Computed values

## BiScHf$_{2}$O$_{8}$ (No. 3)
PBEsol results
E$_{form}$: -2.8 eV/atom

## LiBr(110) [Fm$\bar{3}$m] grown on Ag$_{2}$GeS$_{3}$(110) [Cmc2$_{1}$], fit 2
r2SCAN+rVV10 with HSE06 band edges results
valence band step from the substrate to the film: -1.88 eV
conduction band step from the substrate to the film: 2.64 eV

## Co(0001)/YVO$_{4}$(100) interface
r2SCAN+rVV10 with HSE06 band edges results
φ$_{Bn}$: 0.428 eV

## Sc5Co2Bi (P4/mmm)
r2SCAN+rVV10 results
maximum atomic magnetic moment μ$_{max}$: 1.30 μ_B
volume magnetization μ$_{0M}$: 0.24 T
Fermi-level spin polarization magnitude: 52 %
energy of the lowest non-ferromagnetic order relative to the ferromagnetic state: 18 meV per magnetic atom

## Ta2N3F (C2/m)
r2SCAN results
area-averaged γ of the equilibrium crystal shape (ECS): 0.65 J/m^2
dominant facet family's share of the equilibrium crystal shape (ECS) area: 54 %
degree of flatness of the equilibrium particle shape: 2.16
elongation of the equilibrium crystal shape: 1.38
particle sphericity from the Wulff construction: 0.76
nanoparticle formation energy (size 5 nm): -1.599 eV/atom

## In$_{0.375}$Ga$_{0.625}$As$_{0.875}$Sb$_{0.125}$–Al$_{0.6875}$Ga$_{0.3125}$As$_{0.5625}$Sb$_{0.4375}$ heterointerface, pseudomorphic on InP(001)
HSE06+SOC results
conduction band step from the first layer to the second layer: 0.904 eV
valence band step from the second layer to the first layer: 0.120 eV
calculated bandgap of the first layer: 0.502 eV
calculated bandgap of the second layer: 1.53 eV

## Ta6Pt8Be15 (Fm-3m)
r2SCAN results
mean atomic volume: 12 Å3/atom

## Fm-3m LaSe(100) on P41212 Ti5Si4(001)
r2SCAN+rVV10 results
ideal work of separation: 1.57 J/m^2
minimum distance across the interface d$_{min}$: 2.60 angstrom
work function difference (film minus the substrate): -1.20 eV

## BaSnO$_{3}$(100) [Pm$\bar{3}$m] with an YCu$_{5}$(10$\bar{1}$0) [P6/mmm] overlayer
r2SCAN+rVV10 results
remark: this method failed a lab check: work of separation
ideal work of separation: 3.34 J/m^2

## Pnma TiSi(001) on F-43m ZnTe(110)
r2SCAN+rVV10 results
minimum distance across the interface d$_{min}$: 2.43 angstrom
interface dipole: -0.420 eV

## Ba$_{2}$PbO$_{4}$(001) [I4/mmm] with a MgO(100) [Fm$\bar{3}$m] overlayer
r2SCAN+rVV10 results
ideal work of separation: 0.708 J/m^2
minimum distance across the interface d$_{min}$: 2.17 angstrom
interface dipole: 1.51 eV

## CuI(100) [F$\bar{4}$3m] with a CdS(100) [F$\bar{4}$3m] overlayer, fit 2
r2SCAN+rVV10 results
ideal work of separation: 1.42 J/m^2
minimum distance across the interface d$_{min}$: 2.22 angstrom
interface dipole: 0.191 eV

## SrZrO$_{3}$(001) [Pnma] grown on LaYO$_{3}$(100) [Pnma]
r2SCAN+rVV10 with HSE06 band edges results
valence band step from the substrate to the film: -0.504 eV
conduction band step from the substrate to the film: -1.56 eV

## P63/mcm Ta5N6(10-12) on P-31m CaSb2O6(10-11)
r2SCAN+rVV10 results
minimum distance across the interface d$_{min}$: 1.93 angstrom
interface dipole: -0.971 eV

## Zr2Ta2NbAl15 (P4/mmm), partner: Al(001)
r2SCAN+rVV10 results
DFT (r2SCAN+rVV10) work of adhesion to the aluminum (001) surface: 4.09 J/m^2

## InSe(0001) [P6$_{3}$/mmc] with an Y$_{5}$Si$_{3}$(0001) [P6$_{3}$/mcm] overlayer
r2SCAN+rVV10 results
remark: this method failed a lab check: work of separation
ideal work of separation: 2.16 J/m^2